Q: What does RPBE give for a fully strained (unrelaxed in-plane) epitaxial Ni layer on Mo(110) (remark: the same calculation in r2SCAN+rVV10 missed its lab check on wetting)?
A: The formation energy per atom of monolayer 1 relative to the unstrained bulk metal (negative = wetting) is -0.31 eV, the per-atom energy of added monolayer 2 with the unstrained bulk metal as zero is 0.40 eV, the per-atom energy of added monolayer 3 with the unstrained bulk metal as zero is 0.25 eV, the formation energy of the first monolayer per unit area, from the bulk metal and the bare substrate is -0.70 J/m², the −E$_{ads}$ per atom for the first monolayer, relative to free atoms (positive = bound) is 4.45 eV and the first-monolayer subsurface energy relative to the surface overlayer, per atom (negative if burial is favoured) is 0.72 eV.

Q: What does rev-vdW-DF2 give for a fully strained (unrelaxed in-plane) epitaxial Al layer on Ag(100) (remark: the same calculation in r2SCAN+rVV10 missed its lab check on wetting)?
A: The formation energy per atom of monolayer 1 relative to the unstrained bulk metal (negative = wetting) is 0.05 eV, the per-atom energy of added monolayer 2 with the unstrained bulk metal as zero is -0.15 eV, the per-atom energy of added monolayer 3 with the unstrained bulk metal as zero is 0.06 eV, the formation energy of the first monolayer per unit area, from the bulk metal and the bare substrate is 0.09 J/m², the −E$_{ads}$ per atom for the first monolayer, relative to free atoms (positive = bound) is 3.30 eV and the first-monolayer subsurface energy relative to the surface overlayer, per atom (negative if burial is favoured) is -0.27 eV.

Q: What does rev-vdW-DF2 give for a fully strained (unrelaxed in-plane) epitaxial Ta layer on Os(0001) (remark: the same calculation in r2SCAN+rVV10 missed its lab check on wetting)?
A: The formation energy per atom of monolayer 1 relative to the unstrained bulk metal (negative = wetting) is -0.02 eV, the per-atom energy of added monolayer 2 with the unstrained bulk metal as zero is 0.20 eV, the per-atom energy of added monolayer 3 with the unstrained bulk metal as zero is 0.34 eV, the formation energy of the first monolayer per unit area, from the bulk metal and the bare substrate is -0.04 J/m², the −E$_{ads}$ per atom for the first monolayer, relative to free atoms (positive = bound) is 8.27 eV and the first-monolayer subsurface energy relative to the surface overlayer, per atom (negative if burial is favoured) is 0.05 eV.

Task: estimate the r²SCAN+rVV10 result for a fully strained (unrelaxed in-plane) epitaxial Pd layer on Ta(110) (remark: this method missed its lab check on wetting; this method wrongly makes the bulk metal magnetic).
Answer: formation energy per atom of monolayer 1 relative to the unstrained bulk metal (negative = wetting) -1.14 eV, per-atom energy of added monolayer 2 with the unstrained bulk metal as zero 0.33 eV, per-atom energy of added monolayer 3 with the unstrained bulk metal as zero 0.17 eV and formation energy of the first monolayer per unit area, from the bulk metal and the bare substrate -2.38 J/m²

Q: What does DFT-PBEsol give for a fully strained (unrelaxed in-plane) epitaxial Ir layer on Zn(0001) (remark: the same calculation in r2SCAN+rVV10 missed its lab check on wetting)?
A: The formation energy per atom of monolayer 1 relative to the unstrained bulk metal (negative = wetting) is 0.67 eV, the per-atom energy of added monolayer 2 with the unstrained bulk metal as zero is 0.38 eV, the per-atom energy of added monolayer 3 with the unstrained bulk metal as zero is 0.13 eV, the formation energy of the first monolayer per unit area, from the bulk metal and the bare substrate is 1.84 J/m², the −E$_{ads}$ per atom for the first monolayer, relative to free atoms (positive = bound) is 7.71 eV and the first-monolayer subsurface energy relative to the surface overlayer, per atom (negative if burial is favoured) is -0.61 eV.

Q: What does r²SCAN+rVV10 give for a fully strained (unrelaxed in-plane) epitaxial V layer on Ni(111) (remark: this method missed its lab check on wetting)?
A: The formation energy per atom of monolayer 1 relative to the unstrained bulk metal (negative = wetting) is 0.46 eV, the formation energy of the first monolayer per unit area, from the bulk metal and the bare substrate is 1.43 J/m² and the −E$_{ads}$ per atom for the first monolayer, relative to free atoms (positive = bound) is 4.45 eV.

Q: What does rev-vdW-DF2 give for pseudomorphic Zr on Ti(0001) (remark: the same calculation in r2SCAN+rVV10 missed its lab check on wetting; the slab's magnetism may be an artefact; a layer relaxed to another structure in this method)?
A: The formation energy per atom of monolayer 1 relative to the unstrained bulk metal (negative = wetting) is 0.09 eV, the per-atom energy of added monolayer 2 with the unstrained bulk metal as zero is 0.15 eV, the formation energy of the first monolayer per unit area, from the bulk metal and the bare substrate is 0.19 J/m², the −E$_{ads}$ per atom for the first monolayer, relative to free atoms (positive = bound) is 6.27 eV and the first-monolayer subsurface energy relative to the surface overlayer, per atom (negative if burial is favoured) is 0.26 eV.

Task: estimate the r²SCAN+rVV10 result for a fully strained (unrelaxed in-plane) epitaxial Os layer on Al(100) (remark: this method missed its lab check on wetting).
Answer: formation energy per atom of monolayer 1 relative to the unstrained bulk metal (negative = wetting) 1.38 eV, per-atom energy of added monolayer 2 with the unstrained bulk metal as zero -0.11 eV, per-atom energy of added monolayer 3 with the unstrained bulk metal as zero 0.56 eV, formation energy of the first monolayer per unit area, from the bulk metal and the bare substrate 2.77 J/m², −E$_{ads}$ per atom for the first monolayer, relative to free atoms (positive = bound) 7.18 eV and first-monolayer subsurface energy relative to the surface overlayer, per atom (negative if burial is favoured) -1.88 eV

Q: What does DFT-PBEsol give for pseudomorphic Cu on bare θ-TaN(0001), ending in Ta (remark: the same calculation in r2SCAN+rVV10 missed its lab check on wetting)?
A: The formation energy per atom of monolayer 1 relative to the unstrained bulk metal (negative = wetting) is -0.31 eV, the per-atom energy of added monolayer 2 with the unstrained bulk metal as zero is 0.14 eV, the per-atom energy of added monolayer 3 with the unstrained bulk metal as zero is 0.35 eV, the formation energy of the first monolayer per unit area, from the bulk metal and the bare substrate is -0.67 J/m² and the −E$_{ads}$ per atom for the first monolayer, relative to free atoms (positive = bound) is 4.39 eV.

Task: estimate the rev-vdW-DF2 result for pseudomorphic gold on a single layer of MoS$_{2}$ (remark: the same calculation in r2SCAN+rVV10 missed its lab check on wetting).
Answer: formation energy per atom of monolayer 1 relative to the unstrained bulk metal (negative = wetting) 0.98 eV, per-atom energy of added monolayer 2 with the unstrained bulk metal as zero 0.12 eV, per-atom energy of added monolayer 3 with the unstrained bulk metal as zero -0.06 eV, formation energy of the first monolayer per unit area, from the bulk metal and the bare substrate 1.80 J/m² and −E$_{ads}$ per atom for the first monolayer, relative to free atoms (positive = bound) 2.39 eV

Task: estimate the RPBE result for pseudomorphic Nb on W(100) (remark: the same calculation in r2SCAN+rVV10 missed its lab check on wetting).
Answer: formation energy per atom of monolayer 1 relative to the unstrained bulk metal (negative = wetting) -0.85 eV, per-atom energy of added monolayer 2 with the unstrained bulk metal as zero -0.05 eV, per-atom energy of added monolayer 3 with the unstrained bulk metal as zero -0.09 eV, formation energy of the first monolayer per unit area, from the bulk metal and the bare substrate -1.34 J/m², −E$_{ads}$ per atom for the first monolayer, relative to free atoms (positive = bound) 7.24 eV and first-monolayer subsurface energy relative to the surface overlayer, per atom (negative if burial is favoured) 0.88 eV

Task: estimate the r²SCAN+rVV10 result for pseudomorphic V on Nb(100) (remark: this method missed its lab check on wetting).
Answer: formation energy per atom of monolayer 1 relative to the unstrained bulk metal (negative = wetting) 0.06 eV, per-atom energy of added monolayer 2 with the unstrained bulk metal as zero 0.06 eV, per-atom energy of added monolayer 3 with the unstrained bulk metal as zero 0.13 eV, formation energy of the first monolayer per unit area, from the bulk metal and the bare substrate 0.09 J/m², −E$_{ads}$ per atom for the first monolayer, relative to free atoms (positive = bound) 4.85 eV and first-monolayer subsurface energy relative to the surface overlayer, per atom (negative if burial is favoured) 0.01 eV

Q: What does r²SCAN+rVV10 give for pseudomorphic Fe on bare TiN(100) (remark: this method missed its lab check on wetting)?
A: The formation energy per atom of monolayer 1 relative to the unstrained bulk metal (negative = wetting) is 1.26 eV, the per-atom energy of added monolayer 2 with the unstrained bulk metal as zero is -0.51 eV, the per-atom energy of added monolayer 3 with the unstrained bulk metal as zero is 0.11 eV, the formation energy of the first monolayer per unit area, from the bulk metal and the bare substrate is 2.26 J/m² and the −E$_{ads}$ per atom for the first monolayer, relative to free atoms (positive = bound) is 3.63 eV.

Q: What does RPBE give for a fully strained (unrelaxed in-plane) epitaxial Au layer on W(100) (remark: the same calculation in r2SCAN+rVV10 missed its lab check on wetting)?
A: The formation energy per atom of monolayer 1 relative to the unstrained bulk metal (negative = wetting) is -0.99 eV, the per-atom energy of added monolayer 2 with the unstrained bulk metal as zero is -0.06 eV, the per-atom energy of added monolayer 3 with the unstrained bulk metal as zero is 0.03 eV, the formation energy of the first monolayer per unit area, from the bulk metal and the bare substrate is -1.55 J/m², the −E$_{ads}$ per atom for the first monolayer, relative to free atoms (positive = bound) is 3.45 eV and the first-monolayer subsurface energy relative to the surface overlayer, per atom (negative if burial is favoured) is 2.90 eV.

Task: estimate the RPBE result for an iron film strained to the in-plane lattice constant of fcc Co(111) (remark: the same calculation in r2SCAN+rVV10 missed its lab check on wetting).
Answer: formation energy per atom of monolayer 1 relative to the unstrained bulk metal (negative = wetting) 0.19 eV, per-atom energy of added monolayer 2 with the unstrained bulk metal as zero 0.07 eV, per-atom energy of added monolayer 3 with the unstrained bulk metal as zero 0.12 eV, formation energy of the first monolayer per unit area, from the bulk metal and the bare substrate 0.55 J/m², −E$_{ads}$ per atom for the first monolayer, relative to free atoms (positive = bound) 4.08 eV and first-monolayer subsurface energy relative to the surface overlayer, per atom (negative if burial is favoured) -0.07 eV

Q: What does r²SCAN+rVV10 give for a fully strained (unrelaxed in-plane) epitaxial Zn layer on Au(100) (remark: this method missed its lab check on wetting)?
A: The formation energy per atom of monolayer 1 relative to the unstrained bulk metal (negative = wetting) is -0.14 eV, the per-atom energy of added monolayer 2 with the unstrained bulk metal as zero is -0.05 eV, the per-atom energy of added monolayer 3 with the unstrained bulk metal as zero is 0.05 eV, the formation energy of the first monolayer per unit area, from the bulk metal and the bare substrate is -0.28 J/m², the −E$_{ads}$ per atom for the first monolayer, relative to free atoms (positive = bound) is 1.83 eV and the first-monolayer subsurface energy relative to the surface overlayer, per atom (negative if burial is favoured) is -0.50 eV.

Task: estimate the rev-vdW-DF2 result for pseudomorphic Ru on bare ZrN(100) (remark: the same calculation in r2SCAN+rVV10 missed its lab check on wetting).
Answer: formation energy per atom of monolayer 1 relative to the unstrained bulk metal (negative = wetting) 1.63 eV, formation energy of the first monolayer per unit area, from the bulk metal and the bare substrate 2.49 J/m² and −E$_{ads}$ per atom for the first monolayer, relative to free atoms (positive = bound) 5.53 eV

Task: estimate the DFT-PBEsol result for a fully strained (unrelaxed in-plane) epitaxial Re layer on Zr(0001) (remark: the same calculation in r2SCAN+rVV10 missed its lab check on wetting).
Answer: formation energy per atom of monolayer 1 relative to the unstrained bulk metal (negative = wetting) 1.43 eV, per-atom energy of added monolayer 2 with the unstrained bulk metal as zero 0.74 eV, per-atom energy of added monolayer 3 with the unstrained bulk metal as zero 0.88 eV, formation energy of the first monolayer per unit area, from the bulk metal and the bare substrate 2.61 J/m², −E$_{ads}$ per atom for the first monolayer, relative to free atoms (positive = bound) 7.35 eV and first-monolayer subsurface energy relative to the surface overlayer, per atom (negative if burial is favoured) -1.00 eV

Task: estimate the DFT-PBEsol result for pseudomorphic Ti on clean ZrN(100) (remark: the same calculation in r2SCAN+rVV10 missed its lab check on wetting).
Answer: formation energy per atom of monolayer 1 relative to the unstrained bulk metal (negative = wetting) 0.32 eV, per-atom energy of added monolayer 2 with the unstrained bulk metal as zero -0.23 eV, per-atom energy of added monolayer 3 with the unstrained bulk metal as zero 0.07 eV, formation energy of the first monolayer per unit area, from the bulk metal and the bare substrate 0.50 J/m² and −E$_{ads}$ per atom for the first monolayer, relative to free atoms (positive = bound) 5.50 eV

Task: estimate the DFT-PBEsol result for a fully strained (unrelaxed in-plane) epitaxial V layer on Pd(111) (remark: the same calculation in r2SCAN+rVV10 missed its lab check on wetting).
Answer: formation energy per atom of monolayer 1 relative to the unstrained bulk metal (negative = wetting) 0.31 eV, per-atom energy of added monolayer 2 with the unstrained bulk metal as zero -0.21 eV, per-atom energy of added monolayer 3 with the unstrained bulk metal as zero 0.08 eV, formation energy of the first monolayer per unit area, from the bulk metal and the bare substrate 0.77 J/m² and first-monolayer subsurface energy relative to the surface overlayer, per atom (negative if burial is favoured) -1.18 eV

Q: What does r²SCAN+rVV10 give for a fully strained (unrelaxed in-plane) epitaxial W layer on Pd(111) (remark: this method missed its lab check on wetting; the slab's magnetism may be an artefact)?
A: The formation energy per atom of monolayer 1 relative to the unstrained bulk metal (negative = wetting) is 0.82 eV, the per-atom energy of added monolayer 2 with the unstrained bulk metal as zero is 0.35 eV, the per-atom energy of added monolayer 3 with the unstrained bulk metal as zero is 0.46 eV, the formation energy of the first monolayer per unit area, from the bulk metal and the bare substrate is 2.01 J/m², the −E$_{ads}$ per atom for the first monolayer, relative to free atoms (positive = bound) is 7.53 eV and the first-monolayer subsurface energy relative to the surface overlayer, per atom (negative if burial is favoured) is -0.88 eV.

Q: What does DFT-PBEsol give for a fully strained (unrelaxed in-plane) epitaxial V layer on Cu(100) (remark: the same calculation in r2SCAN+rVV10 missed its lab check on wetting)?
A: The formation energy per atom of monolayer 1 relative to the unstrained bulk metal (negative = wetting) is 0.73 eV, the per-atom energy of added monolayer 2 with the unstrained bulk metal as zero is -0.23 eV, the per-atom energy of added monolayer 3 with the unstrained bulk metal as zero is 0.15 eV, the formation energy of the first monolayer per unit area, from the bulk metal and the bare substrate is 1.84 J/m² and the first-monolayer subsurface energy relative to the surface overlayer, per atom (negative if burial is favoured) is -0.44 eV.

Task: estimate the rev-vdW-DF2 result for a fully strained (unrelaxed in-plane) epitaxial Ag layer on Rh(100) (remark: the same calculation in r2SCAN+rVV10 missed its lab check on wetting).
Answer: formation energy per atom of monolayer 1 relative to the unstrained bulk metal (negative = wetting) -0.41 eV, per-atom energy of added monolayer 2 with the unstrained bulk metal as zero 0.04 eV, per-atom energy of added monolayer 3 with the unstrained bulk metal as zero 0.07 eV, formation energy of the first monolayer per unit area, from the bulk metal and the bare substrate -0.90 J/m², −E$_{ads}$ per atom for the first monolayer, relative to free atoms (positive = bound) 3.17 eV and first-monolayer subsurface energy relative to the surface overlayer, per atom (negative if burial is favoured) 1.09 eV

Task: estimate the r²SCAN+rVV10 result for pseudomorphic Os on Rh(110) (remark: this method missed its lab check on wetting; the slab's magnetism may be an artefact).
Answer: formation energy per atom of monolayer 1 relative to the unstrained bulk metal (negative = wetting) 0.85 eV, per-atom energy of added monolayer 2 with the unstrained bulk metal as zero -0.03 eV, per-atom energy of added monolayer 3 with the unstrained bulk metal as zero 0.27 eV, formation energy of the first monolayer per unit area, from the bulk metal and the bare substrate 1.34 J/m², −E$_{ads}$ per atom for the first monolayer, relative to free atoms (positive = bound) 7.71 eV and first-monolayer subsurface energy relative to the surface overlayer, per atom (negative if burial is favoured) -0.71 eV